First-principles data

[MEAM (force field)] MnFe2CoNi2 (No. 99): elastic stiffness constant C44 = 81.15 GPa, Poisson's ratio (Hill) = 0.342, polycrystalline longitudinal elastic wave velocity vl = 5.676 km/s, isotropic aggregate VS = 2.779 km/s, Debye temperature from elastic wave velocities = 411.6 K
[MACE-MPA-0 (machine-learned potential)] MgCd2S3 (001) surface (No. 71), t_film = 11.3 Å: surface energy per unit area = 0.50 J m⁻²
[HSE06] Cs2RbKCd4Sb2As2 (No. 1): E_form = -0.47 eV per atom
[PBEsol+D3] SrMg2O3 (010) surface (No. 71), t_film = 6.2 Å (remark: doubtful: it includes the strain energy of another functional's geometry): surface energy per unit area = 1.43 J m⁻²